Calculated properties

MACE-MPA-0 (machine-learned potential) run on CdNaPS4 (space group I-4, No. 82) finished: lowest ω_opt(Γ) (< 0 if imaginary) = 51.70 cm-1
DFT (PBEsol) run on Au7Ag2In2 (space group C2/m) finished: lowest ω_opt(Γ) (< 0 if imaginary) = 27.86 cm-1
PET-OMat-S (machine-learned potential) run on Pd6ZnSi (space group I4/mmm) finished: lowest ω_opt(Γ) (< 0 if imaginary) = 93.30 cm-1
PET-OMat-S (machine-learned potential) run on Mg-Pd-Ag compound Mg3Pd2Ag3 (space group P-62m, No. 189) finished: lowest ω_opt(Γ) (< 0 if imaginary) = 49.92 cm-1
DFT (PBEsol) run on hafnium titanium aluminum nitride HfTi2AlN (space group Cmcm, No. 63) finished: lowest ω_opt(Γ) (< 0 if imaginary) = 101.8 cm-1
DFT (PBEsol) run on La-Au-Al compound LaAu3Al3 (space group Pmmn, No. 59) finished: lowest ω_opt(Γ) (< 0 if imaginary) = 44.26 cm-1
DFT (PBEsol) run on Co-Ni-Cu compound Co2NiCu3 (space group P3m1, No. 156) finished: lowest ω_opt(Γ) (< 0 if imaginary) = 62.77 cm-1
PET-OMat-S (machine-learned potential) run on Mg2Y3Au3Zn (space group Amm2) finished: lowest ω_opt(Γ) (< 0 if imaginary) = 60.83 cm-1
DFT (PBEsol) run on hafnium cobalt germanide Hf2CoGe2 (space group P4/mbm, No. 127) finished: lowest ω_opt(Γ) (< 0 if imaginary) = 65.14 cm-1
DFT (PBEsol) run on cesium potassium cadmium phosphide Cs2K2CdP2 (space group R-3m, No. 166) finished: lowest ω_opt(Γ) (< 0 if imaginary) = 36.32 cm-1
DFT (PBEsol) run on AsGa2InN2 (space group Imm2, No. 44) finished: lowest ω_opt(Γ) (< 0 if imaginary) = 62.71 cm-1
DFT (PBEsol) run on ScPtAg (space group P4/nmm) finished: lowest ω_opt(Γ) (< 0 if imaginary) = 57.45 cm-1
PET-OMAD-S (machine-learned potential) run on Y4InSnC2 (space group P-6m2) finished: lowest ω_opt(Γ) (< 0 if imaginary) = 43.05 cm-1
DFT (PBEsol) run on Ru3RhPt2 (space group P3m1) finished: lowest ω_opt(Γ) (< 0 if imaginary) = 41.82 cm-1
DFT (PBEsol) run on tantalum manganese silicide Ta4MnSi (space group P4/mcc, No. 124) finished: lowest ω_opt(Γ) (< 0 if imaginary) = 63.70 cm-1
EAM (force field) run on Ta-W-Mo compound Ta5WMo4 (space group P4/mmm, No. 123) finished: lowest ω_opt(Γ) (< 0 if imaginary) = 51.15 cm-1
PET-OMAD-S (machine-learned potential) run on Y-Au-Zn compound Y3Au2Zn3 (space group Cmcm, No. 63) finished: lowest ω_opt(Γ) (< 0 if imaginary) = 36.64 cm-1
PET-MAD-S 1.6 (machine-learned potential) run on Cd4STe4Zn (space group Imm2, No. 44) finished: lowest ω_opt(Γ) (< 0 if imaginary) = 28.07 cm-1
PET-OMat-S (machine-learned potential) run on magnesium cadmium mercury sulfide MgCdHgS3 (space group Imm2, No. 44) finished: lowest ω_opt(Γ) (< 0 if imaginary) = 35.14 cm-1
DFT (PBEsol) run on H2KNiO5P (space group Pmn21, No. 31) finished: lowest ω_opt(Γ) (< 0 if imaginary) = 90.98 cm-1
DFT (PBEsol) run on Sr-Cu-In compound SrCuIn3 (space group I4mm, No. 107) finished: lowest ω_opt(Γ) (< 0 if imaginary) = 65.17 cm-1
DFT (PBEsol) run on Ta-Cr-Mn compound Ta6Cr5Mn (space group Immm, No. 71) finished: lowest ω_opt(Γ) (< 0 if imaginary) = 109.8 cm-1
DFT (PBEsol) run on P2Pd8Sb (space group C2/m, No. 12) finished: lowest ω_opt(Γ) (< 0 if imaginary) = 49.51 cm-1
DFT (PBEsol) run on yttrium nickel selenide Y5NiSe4 (space group I4/m, No. 87) finished: lowest ω_opt(Γ) (< 0 if imaginary) = 77.99 cm-1